Simulation summary

crystal & symmetry & method & result \\
\hline
Li$_{2}$AuCl & Fm-3m & HSE06 hybrid DFT & mass per unit volume 5.532 g/cm3; average nearest-neighbour interatomic distance 2.885 Å; lattice parameter along the a axis 6.662 Å; mean distance d$_{avg}$ of the 8 nearest atoms from the Li site 2.885 Å \\
Cs$_{2}$RbSbF$_{6}$ & Fm-3m & HSE12s+SOC & calculated lowest direct band-gap energy E$_{dir}$ 5.249 eV \\
ordered Mg$_{0.25}$Zn$_{0.25}$Cd$_{0.5}$S$_{0.75}$Se$_{0.25}$ & Cm & r2SCAN meta-GGA & directionally averaged hole effective mass (harmonic mean) 0.405 m_0; max. Γ phonon freq. (computed cell) 344.5 cm-1; formation energy referenced to the Cm phases of MgCd$_{3}$S$_{3}$Se and MgZn$_{3}$S$_{3}$Se -0.083 meV/atom \\
Lu$_{2}$SbTe & R3m & r2SCAN meta-GGA & average DOS within approximately ±0.2 eV of the Fermi level 0.553 states/eV per atom; mean Fermi velocity ⟨v$_{F}$⟩ 3.817 10⁵ m/s; direction-averaged ω$_{p}$ 2.993 eV; ħω_p,ab 3.499 eV; unscreened plasma frequency along c 1.549 eV; orientation-averaged ρλ product 23.21 10⁻¹⁶ Ω m² \\
PtGaGe & F-43m & DFT (PBEsol) & incompressibility 131 GPa \\
TaInF$_{6}$ & Fm-3m & SevenNet-l3i5 (machine-learned potential) & softest optical mode frequency at q = 0 (negative if unstable) 37.07 cm-1 \\
In$_{3}$Ga$_{2}$AlSb$_{6}$ & P-4m2 & r2SCAN meta-GGA & volume 32 Å3/atom \\
Li$_{2}$MgBrCl$_{3}$ & Amm2 & r2SCAN meta-GGA & volume 20 Å3/atom \\